Simulation summary

According to HSE06, P(Mo) in molybdenum trioxide-II [P21/m] (doped with 6.25% phosphorus) (remark: doubtful) has a calculated maximum gap around the Fermi energy of 2.266 eV. In experiments on undoped MoO3 (α, orthorhombic), the band gap is 3.0 eV (bulk, approximate value).

At the r2SCAN level, the (11-20) surface of Sr2AsI [R-3m] (4.6 Å film) shows a calculated band gap of 1.62 eV.

At the r2SCAN+rVV10 level, tricopper silicide [Pm-3m] (remark: doubtful: it includes the strain energy of another functional's geometry) shows a formation energy from the elements of -0.05 eV atom⁻¹. As measured, Cu3Si (phase not stated) has a formation enthalpy of -13.6 kJ/mol.

At the PBEsol+SOC level, Re substituting for Ga in hexagonal InGaO3 [P63/mmc] (25% Re) (remark: doubtful) shows a total spin magnetic moment of the cell of 0.377 Bohr magnetons, a largest on-site spin moment of 0.307 Bohr magnetons and a highest atom-resolved orbital moment mL in absolute value of 0.164 Bohr magnetons.

At the HSE06 level, V(Ti)[0] in SrLaTi2O6 [I-42m] (40-atom cell, μi = μi(pure element)) (remark: doubtful: it includes the strain energy of another functional's geometry) shows a defect formation enthalpy ΔHf of 2.58 eV.

According to HSE06, Zr substituting for Sr (site 1 of 2) in Sr2CuGa [R3m] (1 in 14) has a mean density of states in a window of roughly ±0.4 eV centred on EF of 0.646 states/eV per atom.

At the PET-OMat-S (machine-learned potential) level, Hf8AlGaGe2B4 [Imm2] shows a G_Hill of 70.64 GPa, a Hill Young's modulus EH of 175.6 GPa, a highest zone-center phonon frequency of the computed cell of 618.1 1/cm, a Poisson's ratio (Voigt–Reuss–Hill average) of 0.243, a longitudinal wave speed cL in a polycrystal of 4.521 km s⁻¹ and a transverse elastic wave velocity in the polycrystal of 2.635 km s⁻¹.

According to HISS+SOC, stannite Cu2HgSiTe4 has a calculated maximum gap around the Fermi energy of 0.877 eV and a calculated energy gap between occupied and unoccupied states of 0.877 eV.

At the mTASK level, CdZnS2 [P3m1] shows a calculated band gap of 3.31 eV.

According to Stillinger-Weber (force field), HgZn2Se3 [Cc] has an atomic volume of 24.4 Å³/atom.

At the BLYP level, Zn(In) (site 1 of 5) in Cu11In9 [P2/m] (1 in every 18 substituted) (remark: doubtful: it includes the strain energy of another functional's geometry) shows a substitution energy E_sub of -0.65 eV.

According to HSE12, Sr2Au3Ga [Pmm2] has a mean density of states in a window of roughly ±0.4 eV centred on EF of 0.429 states/eV per atom.

According to HSE06, a (010) surface slab of titanium orthosilicate (~9 Å thick, indexed on the ordered crystal's axes, outermost O replaced by Se) (remark: doubtful: the run may have ended in a false, metastable or unconverged electronic or spin state) has a mean density of states in a window of roughly ±0.2 eV centred on EF of 0.120 states/eV per atom, a degree of spin polarisation around EF of 52.30 % and a largest on-site spin moment of 0.657 Bohr magnetons.

At the PBEsol+DMFT level, Nb3MoNi2Cu2 [P4mm] shows a calculated band gap of 0.00 eV.

According to SOGGA, Bi(Te) in Sn3Te2S2 [P-1] (1 in every 10 substituted) (remark: doubtful: it includes the strain energy of another functional's geometry) has a substitution energy E_sub of 0.62 eV.

At the HSEsol level, the (001) NiSbTe surface [P213] (film 12.5 angstroms in thickness) shows a calculated band gap of 0.00 eV.

According to PET-MAD-S 1.6 (machine-learned potential), Sn(In) in SrPtIn [P31m] (1 in every 9 substituted) has a substitution energy E_sub of -0.09 eV.

At the PBEsol level, TiNbSn4 [I4/mcm] shows a mean density of states in a window of roughly ±0.4 eV centred on EF of 0.676 states/eV per atom.

At the rMS-RPBEl level, Tl(In) in Y6In2N [Fm-3m] (1 in every 8 substituted) (remark: doubtful: it includes the strain energy of another functional's geometry) shows a substitution energy E_sub of 0.20 eV.

At the r2SCAN+SOC level, the (10-11) RhPt2Sn4 surface [R-3m] (film 3.6 angstroms in thickness) (remark: doubtful: the k-mesh, or the interpolation on it, may be too coarse) shows a work function of 4.46 eV.

According to PBEsol, NiSnO3 [R-3] has an atomic volume of 11.0 Å³/atom.

At the PBEsol+D3(BJ) level, Te(S) (site 1 of 4) in 6R-tantalum disulfide (1 in every 16 substituted) (remark: doubtful: the cells may differ in a second way, such as a distortion that only some of them made, so their differences needn't come from the stated change) shows a mean density of states in a window of roughly ±0.4 eV centred on EF of 0.483 states/eV per atom.

At the r2SCAN+SOC level, P(S) (site 3 of 4) in HfZr2TaS8 [C2/m] (1 in every 16 substituted) (remark: doubtful: it includes the strain energy of another functional's geometry) shows a substitution energy E_sub of 2.59 eV.

According to r2SCAN+D3(BJ), the (11-20) surface of SrRhZnIn [R3m] (8.8 Å film) has a work function of 3.44 eV.